Task: estimate the r2SCAN+U result for CeAc$_2$NiO$_6$ in C2/m, #12.
Answer: E$_{hull}$ 92 meV atom⁻¹ and ρ$_{calc}$ 8.41 g cm⁻³

Q: What does DFT-r2SCAN give for ScRh$_2$Ge in I4/mmm, #139?
A: The imaginary part of the interband dielectric function at 3 eV is 16 and the imaginary part of the interband dielectric function at 5 eV is 13.

Q: What does DFT-r2SCAN give for Sc$_5$MgRh$_4$ in P4/mmm, #123?
A: The E$_f$ is -0.87 eV per atom.

Task: estimate the r2SCAN+U result for Li4MnSiO6 in C2.
Answer: volume 7.9 Å3/atom

Q: What does DFT-r2SCAN give for IrZn$_4$ in C2/c, #15?
A: The C$_{11}$ is 255 GPa, the C$_{12}$ is 97.2 GPa, the C$_{13}$ is 86.7 GPa, the C$_{22}$ is 219 GPa, the C$_{23}$ is 98.6 GPa and the C$_{33}$ is 210 GPa.

Q: What does DFT-r2SCAN give for Cs$_2$Cr$_2$O$_7$ in C2/c, #15?
A: The m$_e$* (DOS) is 16 m_e, the conduction-band effective DOS at room temperature is 1.6e+21 cm⁻³, the CB1–CB2 separation is 0.00 eV, the effective mass of holes is 39 m_e, the m$_{dh}$* is 24 m_e and the valence band effective density of states N$_v$ at room temperature is 2.9e+21 cm⁻³.

Q: What does DFT-r2SCAN give for Sc$_4$NbZn$_5$ in P4/mmm, #123?
A: The electric field gradient V$_{zz}$ at Nb is 0.92 ×10²¹ V/m², the asymmetry parameter η of the Nb EFG tensor is 0.00, the magnitude of C$_Q$(Nb) is 7.15 MHz and the frequency of the uppermost Nb NQR line is 1.19 MHz.

Task: estimate the DFT-r2SCAN result for La$_2$GaGe$_2$ in C2/m, #12.
Answer: incompressibility 66 GPa

Task: estimate the DFT-r2SCAN result for GeSe in Pmmn, #59.
Answer: in-plane electron mass 0.15 m_e, m$_e$* (DOS) 0.62 m_e, conduction-band effective DOS at room temperature 1.2e+19 cm⁻³, CB1–CB2 separation 0.00 eV, effective mass of holes 0.11 m_e and in-plane hole mass 0.098 m_e

Q: What does r2SCAN+rVV10 give for Rb6SeI2Cl2 in C2/m?
A: The volume is 46.5 Å3/atom.

Task: estimate the DFT-r2SCAN result for the Mössbauer hyperfine parameters of 237Np in SrNpIrO$_6$ in P-31c, #163.
Answer: δ$_{IS}$ (Np, rel. to NpAl$_2$) -55 mm/s

Q: What does DFT-r2SCAN give for Rb$_2$SrCeO$_4$ in P2/m, #10?
A: The pressure coefficient of the band gap dE_g/dP is 3.2 meV/GPa, the calculated band-gap deformation potential dE_g/d ln V is -0.22 eV, the calculated derivative of the smallest direct gap with respect to ln V is -0.36 eV and the incompressibility K is 69.2 GPa.

Task: estimate the DFT-r2SCAN result for BaWTeO$_5$F$_2$ in P2$_1$/c, #14.
Answer: electric field gradient V$_{zz}$ at Te -49.3 ×10²¹ V/m² and asymmetry parameter η of the Te EFG tensor 0.02

Q: What does DFT-r2SCAN give for hexagonal BaVS$_3$ in P6$_3$/mmc, #194?
A: The imaginary part of the interband dielectric function at 3 eV is 4.8 and the imaginary part of the interband dielectric function at 5 eV is 4.9.

Task: estimate the DFT-r2SCAN result for Ca$_2$IrZn$_3$Ga$_4$ in P-4m2, #115.
Answer: volume 18.5 Å3/atom

Q: What does DFT-r2SCAN give for NaPdPb in Fmmm?
A: The free-carrier plasma energy without interband screening is 4.60 eV, the minimum unscreened plasma energy over polarizations is 3.51 eV, the energy of the lowest plasmon mode is 11.61 eV, the LSPR quality factor −ε′/ε″ (λ = 633 nm) is 0.30, the solar absorptance of an opaque sample is 42 % and the luminous transmittance T$_{lum}$ for a 10 nm thin film is 31 %.